Computed values

[r2SCAN] KNi2In9 (space group P6/mmm), (10-10) surface, no spin: workfunction = 3.57 eV
[r2SCAN] ZnMgSbI (space group P-3m1): net spin moment = 0.00 μ_B/atom